{"compound": "S₇Sc₅", "space_group": "C2/m", "system": "substitutional selenium on the sulfur site (site 4 of 4), sublattice concentration 1/21", "method": "vdW-DF-cx", "average DOS within approximately ±0.4 eV of the Fermi level [states/eV per atom]": 0.258}
{"compound": "MgS₃Y₂", "space_group": "P3̄m1", "system": "(112̄0) face, thickness t = 7.6 Å", "method": "LDA", "remark": "doubtful: it includes the strain energy of another functional's geometry", "surface energy γ [J m⁻²]": 1.26}
{"compound": "GeSn₂Te₄", "space_group": "P1̄", "system": "neutral germanium vacancy, supercell size: 35 atoms", "method": "r2SCAN", "average outward displacement of the defect's nearest neighbors [Å]": 0.056, "maximum atomic displacement in the host lattice [Å]": 0.245}
{"compound": "Ru2AlSi", "space_group": "P4/mmm", "system": "Pt substituting for Ru, 1 in 16", "method": "HSE06", "remark": "doubtful", "substitution energy E_sub [eV]": -0.86}
{"compound": "Au₉Ca₃Sn₂", "space_group": "C2/m", "system": "neutral interstitial helium, supercell size: 28 atoms", "method": "PBEsol", "average DOS within approximately ±0.4 eV of the Fermi level [states/eV per atom]": 0.359}
{"compound": "NbPSc", "space_group": "Pnma", "system": "(001) face, thickness t = 12.3 Å", "method": "PBEsol", "WF [eV]": 3.61}
{"compound": "IrRh6Co7", "space_group": "P3m1", "method": "PET-OMat-S (machine-learned potential)", "G_VRH [GPa]": 107.1, "VRH Young's modulus [GPa]": 271.2, "elastic stiffness c11 [GPa]": 361.8, "elastic stiffness c12 [GPa]": 119.0, "elastic stiffness c13 [GPa]": 104.3, "elastic stiffness c33 [GPa]": 360.8}
{"compound": "PbSe₂", "space_group": "I4/mcm", "system": "(100) face, thickness t = 9.6 Å", "method": "r2SCAN+rVV10", "surface energy γ [J m⁻²]": 0.53}
{"compound": "Co₇Cu₃", "space_group": "P3m1", "system": "substitutional lithium on the copper site (site 1 of 3), x_Li = 16.7%", "method": "optB88-vdW", "average DOS within approximately ±0.4 eV of the Fermi level [states/eV per atom]": 0.885, "spin polarization P close to the Fermi level [%]": -49.82, "total magnetic moment per cell [μB]": 21.42, "highest spin moment of any atom [μB]": 1.614}
{"compound": "BaPb₄Se₅", "space_group": "Immm", "method": "HSE06", "calculated minimum direct band gap [eV]": 1.522}
{"compound": "ordered HfGa₀.₅Al₁.₅", "space_group": "R3̄m", "method": "r2SCAN", "average DOS within approximately ±0.4 eV of the Fermi level [states/eV per atom]": 0.321}
{"compound": "GaScY", "system": "(100) slab, slab thickness of about 8 Å, indexed in the ordered cell, Ga atoms nearest the surface replaced with In", "method": "LDA", "average DOS within approximately ±0.2 eV of the Fermi level [states/eV per atom]": 1.573}
{"compound": "Co₂Ga₃Ni", "space_group": "P4/mmm", "system": "(110) face, thickness t = 5.9 Å", "method": "r2SCAN+rVV10", "remark": "doubtful: it includes the strain energy of another functional's geometry", "surface energy γ [J m⁻²]": 1.96}
{"compound": "Hg₂S₄SeZn₃", "space_group": "Cm", "method": "PET-MAD-S 1.6+D3(BJ) (machine-learned potential)", "lowest zone-center optical phonon frequency (negative if imaginary) [cm^-1]": 23.83}
{"compound": "ScTe₈Y₃", "space_group": "C2", "method": "PET-MAD-S 1.6 (machine-learned potential)", "average volume per atom [Å³/atom]": 30.2}
{"compound": "In4Al2NP5", "space_group": "Pm", "system": "neutral P interstitial, 24-atom cell, from the pure elements", "method": "r2SCAN", "formation energy [eV]": 1.97}
{"compound": "Mg₄Se₃SnTe₂", "space_group": "Cm", "method": "HSE06", "remark": "doubtful: the cell and its end members may not have kept one structure", "energy relative to the composition-weighted average of Mg₄SnTe₅ and Mg₄SnSe₅ in their Imm2 forms [meV/atom]": -2.265}
{"compound": "CaPtAl", "system": "(100) film, about 7 Å thick, with Sn for the outermost Al", "method": "PBEsol", "WF [eV]": 4.00}
{"compound": "FeO₃Rb₃", "space_group": "C2/m", "method": "mBEEF", "highest spin moment of any atom [μB]": 3.878}
{"compound": "AlAsGaN", "space_group": "Pmn2₁", "system": "(100) face, thickness t = 3.5 Å", "method": "HISS", "calculated minimum direct band gap [eV]": 3.307}
{"compound": "Fe5CoSi2", "space_group": "P-4m2", "system": "Ni substituting for Co, 1 in 4", "method": "r2SCAN", "unit-cell edge length a [Å]": 3.980, "lattice parameter c [Å]": 5.569, "mean dopant-site bond length (CN = 8) [Å]": 2.441, "change in cell volume per atom [%]": 0.236}
{"compound": "ordered BiSe₀.₅S₁.₅", "space_group": "Cm", "method": "HSE06+D3", "mean nearest-neighbor distance dNN(Se) [Å]": 2.203, "mean nearest-neighbor distance dNN(S) [Å]": 2.458}
{"compound": "Hf4AlP", "space_group": "I422", "system": "(100) surface, 13.1 Å film", "method": "LDA", "WF [eV]": 2.99}
{"compound": "Sr2Ni4SnSb3", "space_group": "P-4m2", "system": "neutral Sn-on-Sr antisite, 30-atom cell", "method": "N12", "average DOS within approximately ±0.4 eV of the Fermi level [states/eV per atom]": 0.565}